Computed values

Within DFT-r2SCAN, C_O–V_O in HfZrO₄ in #7 (polar orthorhombic phase, Hf and Zr in alternate (001) planes, charge +2, at a 3-fold site of O, C1 symmetry, local vibrational mode: the only one, an asymmetric Zr-C-Hf stretch) (remark: may lie within the host's longitudinal optical band) is found to have a fractional contribution of the defect's carbon atom to the kinetic energy of the mode of 0.80 and a normalized kinetic energy distribution (KED) weight in the mode for a neighboring O atom 1.57 Å away from the defect's C of 0.05.
Within DFT-r2SCAN, B_Ga–Nᵢ in hexagonal GaN (charge 0, Cs symmetry, local vibrational mode: the 7th highest of 10, in a phonon gap) is found to have a fractional contribution of the defect's nitrogen atom to the kinetic energy of the mode of 0.26, a normalized kinetic energy distribution (KED) weight in the mode for a neighboring N atom 1.66 Å away from the defect's B of 0.23, a modal KE fraction (N neighbor, 1.36 Å from defect N) of 0.12, a fractional contribution of the defect's boron atom to the kinetic energy of the mode of 0.08, a fraction of the mode's kinetic energy on an N atom 1.64 Å from the defect's B (larger fraction of 2 such atoms) of 0.06 and a mode kinetic energy fraction on N at 1.64 Å from the defect B atom (lower value of 2 such neighbors) of 0.05.
Within DFT-r2SCAN, a Si-on-C antisite defect paired with a vanadium dopant on a Si site in 4H-SiC (4H polytype, charge +3, Cs symmetry, local vibrational mode: the 3rd highest of 4, mostly of atoms other than the defect's Si, in a phonon gap) is found to have a fraction of the mode's kinetic energy on a C atom 1.92 Å from the defect's Si atom (larger fraction of 2 such atoms) of 0.42, a modal KE fraction (nearby C, higher value of 2) of 0.17, a squared amplitude of the normalised mass-weighted eigenvector on a C atom 1.92 Å from the defect Si, smaller of 2 such values of 0.11, a fractional contribution of a nearby carbon atom to the kinetic energy of the mode (lesser of 2 such contributions) of 0.04 and a fractional contribution of the defect's silicon atom to the kinetic energy of the mode of 0.03.
Within DFT-r2SCAN, P_Ga in zincblende GaP (charge 0, C3v symmetry, local vibrational mode: the 3rd highest of 3, mostly of atoms other than the defect's P, in a phonon gap) is found to have a max. E_kin(atom)/E_kin(mode) among the 3 P atoms at 2.23 Å from the defect P of 0.26, a proportion of the mode's vibrational kinetic energy localised on one P neighbour 2.23 Å from the P of the defect (2nd highest of 3 such neighbours) of 0.24, a proportion of the mode's vibrational kinetic energy localized on one P neighbor 2.23 Å from the P of the defect (3rd highest of 3 such neighbors) of 0.22 and a fractional contribution of the defect's phosphorus atom to the kinetic energy of the mode of 0.03.
Within DFT-r2SCAN, Be on Ga's site in CuAu-I ordered InGaAs2 in P-4m2 (In and Ga in alternate (001) planes (the real alloy is mostly random), charge -1, D2d symmetry, local vibrational mode: the highest of 2, 2-fold degenerate) is found to have a fractional contribution of the defect's beryllium atom to the kinetic energy of the mode of 0.93.
Within DFT-r2SCAN, N_O–S_O in wurtzite ZnO in #186 (charge +2, C1 symmetry, local vibrational mode: the 2nd highest of 4, shared by the defect's S and N, in a phonon gap) is found to have a fractional contribution of the defect's nitrogen atom to the kinetic energy of the mode of 0.37, a fractional contribution of the defect's sulfur atom to the kinetic energy of the mode of 0.14, a kinetic energy fraction of the mode localized on a Zn neighbor at 2.03 Å from the defect N of 0.04 and an angle of the mode eigenvector to the crystallographic c axis at the defect's nitrogen atom of 28 degrees.
Within DFT-r2SCAN, Al_Ge–Sb_Ge in diamond-cubic Ge (at the measured lattice, charge 0, C3v symmetry, local vibrational mode: the highest of 2, 2-fold degenerate) is found to have a fractional contribution of the defect's aluminum atom to the kinetic energy of the mode of 0.77, a kinetic energy fraction of the mode localised on the largest contributor of the 3 Ge neighbours at 2.42 Å from the defect Al of 0.07, a 2nd highest kinetic energy distribution (KED) fraction among the 3 germanium atoms 2.42 Å from the defect's aluminum of 0.07 and a fraction of the mode's kinetic energy on a Ge atom 2.42 Å from the defect's Al atom (3rd largest fraction among 3 such atoms) of 0.07.
Within DFT-r2SCAN, Hᵢ–Nᵢ in wurtzite AlN in #186 (charge +1, C1 symmetry, local vibrational mode: the 2nd highest of 4, a bend or wag of H across its bond to N) is found to have a fractional contribution of the defect's hydrogen atom to the kinetic energy of the mode of 0.88, a modal KE fraction (N neighbor, 1.35 Å from defect N) of 0.07, a fractional contribution of the defect's nitrogen atom to the kinetic energy of the mode of 0.04 and an angle of the mode eigenvector to the crystallographic c axis at the defect's hydrogen atom of 51 degrees.